Within HSE, F on O's site next to interstitial H in monoclinic HfO2 in P21/c (on the O site with 3 Hf neighbours at a mean 2.08 Å, net spin 0 μB at charge +2 and 1 μB at charge +1) (remark: one charge is never the lowest (negative U); the pair isn't bound at some charges; the host also self-traps holes; such energies were too low in their lab check) is found to have a vertical emission energy if radiative (hole capture at charge +1) of 4.30 eV.

The 60° perfect dislocation in GaAs in F4̄3m (Burgers vector 1/2⟨110⟩, line along ⟨110⟩, glide plane (111), core structure: glide set, with a 5/7 ring and a single period, dipole array with cores 20 Å apart) was studied in HSE06 on r2SCAN geometries (remark: this method missed its lab check), where its highest filled level above the bulk valence band (over both cores, with a bulk gap of 1.36 eV) equals 0.17 eV and its lowest empty level above the bulk valence band (over both cores, with a bulk gap of 1.36 eV) equals 1.08 eV.

Within GGA-PBEsol, diffusion of the N self-interstitial along the (10-12) twin boundary in WC-type TaN (remark: not checked against measurements) is found to have a migration barrier (along [1-210]) of 1.14 eV, a migration barrier (along [10-1-1]) of 3.32 eV, a migration barrier in the easiest direction minus the bulk's of -1.07 eV and a migration barrier in the easiest direction minus the bulk's, plus the segregation energy of -6.44 eV.

Within r2SCAN-D4//PBE0-D3(BJ), the gas-phase reaction [Li(NMe2)]2 → 2 Li(NMe2) (remark: not checked against measurements) is found to have a dissociation enthalpy at 298 K of 224.2 kJ/mol.

the aqueous cleavage of the Si-O bond of Si(CH2SiH3)(OH)2-OSiH3 (a cluster model of a low-k film or a silane's monolayer) by acid hydrolysis with H3O⁺ (3 further explicit waters, etchant at 1 mol/L, associative path) was studied in LC-ωPBE-D3(BJ)/SMD//B3LYP-D4 (remark: this method missed its lab check; the change with temperature is unreliable; probably too high, as the hydronium must stay beside the bond), where its log10 of the Eyring rate per bond in s⁻¹ (80 °C, 1 mol/L of etchant) equals -3.5 and its log10 of the Eyring rate per bond in s⁻¹ (160 °C, 1 mol/L of etchant) equals -2.3.

O on P's site in zinc-blende GaP in F-43m (charge +1, no free-carrier scattering, 1e20 defects/cm³) was studied in HSE06 (partly with r2SCAN force constants) + T-matrix and Boltzmann transport (remark: the same calculation in r2SCAN missed its lab check on dopants that give free carriers; the defect's scattering is probably a little low), where its reduction of the lattice thermal conductivity at 300 K equals 68 % and its added thermal resistivity at 300 K equals 18 m K/kW.

Within r2SCAN+rVV10, monoclinic (P21/c) HfO2 with Zr on 50% of the cation sites (stress-free, one quasi-random Hf16Zr16O64 cell) is found to have a mean Born effective charge of Zr of 5.25 e, a mean Born effective charge of Hf of 5.19 e and a mean Born effective charge of O of -2.61 e.

The adsorbed product of the step N-H* + N-SiH3* → (N)2SiH2* + H2 (earlier: SiH3(NiPr2) binds at N-H and loses NiPr2 as HNiPr2) on β-Si₃N₄(0001) slab terminated by 6.0 NH₂ and 6.0 NH per square nanometer of surface (coverage 0.67 per nm²) was studied in r2SCAN on r2SCAN+rVV10 geometries (remark: the product may have lower forms), where its shift of the vacuum level by the adsorbate (relative to the adsorbate-free surface) equals 0.25 eV.

One H2O molecule in amorphous SiO_x (x = 1.75) in a supercell of composition Si₄₀O₇₀ (at one cell's bottleneck, in a ring of 7 Si and 6 O atoms, centred 2.37 Å from the nearest atom of the undisturbed glass, closest contact H to O 1.94 Å) was studied in r2SCAN+rVV10 (remark: not checked against measurements; the glass is a bond-switching model), where its barrier to permeation (highest point of the easiest path through the glass, relative to the free gas) equals -0.05 eV, its barrier to diffusion (highest point of the easiest path through the glass, relative to the lowest site) equals 0.59 eV and its zero-point correction to the barrier to permeation equals 0.08 eV.

CH₃N(CH₃)CHC(CH₂)O adsorbed on Ni-terminated δ-Ni₂Si(100) (axes b < a < c) was studied in rev-vdW-DF2, where its net Bader charge on the adsorbate equals -0.50 e, its work function change on adsorption (one adsorbate per 1.05 nm²) equals -0.83 eV and its highest harmonic wavenumber of the adsorbate equals 3099 cm-1.

Within transition-state theory on PBE0-D3(BJ)//ωB97M-V with Lindemann falloff, the gas-phase reaction Ni(EtCp)2 → NiH(EtCp) + cyclo[C(CHCH3)CHCHCHCH] (remark: the same calculation in ωB97M-V missed its lab check on main-group rates; the saddle lies below the separated products; a bond opens before this saddle, over an unknown barrier) is found to have a log10 of an upper bound on the rate constant in s⁻¹ (300 °C, in 100 Pa of N2) of -7.0.

the reaction Rh(C2H4)2(Cp)* + O* → Rh(cyclo[CCHCHCHCH])(C2H4)2* + OH* on Rh(111) was studied in rev-vdW-DF2 (remark: this method missed its lab check), where its activation barrier from the separately adsorbed reactants equals 1.17 eV.